r2SCAN meta-GGA gives Na₁₄Cd₃Sb₄O₂₀ (P1) an extraction voltage of the most weakly bound Na atom of 1.79 V, a negative of the relaxation volume of the lowest-energy Na vacancy of 11.4 Å³, a binding energy of the most easily removed Na atom of 1.79 eV, a change in net cell magnetisation due to a single neutral Na vacancy of 1 μB and a Na deintercalation onset voltage of 1.79 V.